Simulation summary

| formula | case | theory | remark | I_IR per cell (E ⊥ surface) [km/mol] |
|---|---|---|---|---|
| α-cristobalite SiO₂(101) surface with 4.9 single silanol groups per nm² | band of the O-H stretch of hydrogen-bonded OH bonded to Hf and Si (one mode per cell) at the reacting site before the step O-HfBr3* + H2O → O-HfBr2(OH)* + HBr (earlier: HfBr4 binds at O-H and loses Br as HBr), A_cell = 1.6 nm² | rev-vdW-DF2 | not checked against measurements | 1.1 |